DFT results

crystal & space group & method & result \\
\hline
GeInLaSn & #47 & r2SCAN & Ge 4s projected DOS at the Fermi level (states/eV per Ge atom) 0.042; Ge 4p projected DOS at the Fermi level (states/eV per Ge atom) 0.54 \\
InRh$_{3}$S$_{2}$Sn & #166 & r2SCAN & Rh 4d projected DOS at the Fermi level (states/eV per Rh atom) 0.27; In 5s projected DOS at the Fermi level (states/eV per In atom) 0.027; In 5p projected DOS at the Fermi level (states/eV per In atom) 0.078; Sn 5s projected DOS at the Fermi level (states/eV per Sn atom) 0.082; Sn 5p projected DOS at the Fermi level (states/eV per Sn atom) 0.045; S 3p projected DOS at the Fermi level (states/eV per S atom) 0.086 \\
Ti3RhN & Cmcm & r2SCAN & Ti 3d projected DOS at the Fermi level (states/eV per Ti atom) 0.52; Rh 4d projected DOS at the Fermi level (states/eV per Rh atom) 0.20; N 2p projected DOS at the Fermi level (states/eV per N atom) 0.030 \\
LaIr2Si4 & Pnma & r2SCAN & La 5d projected DOS at the Fermi level (states/eV per La atom) 0.21; La 4f projected DOS at the Fermi level (states/eV per La atom) 0.061; Ir 5d projected DOS at the Fermi level (states/eV per Ir atom) 0.16; Si 3p projected DOS at the Fermi level (states/eV per Si atom) 0.16 \\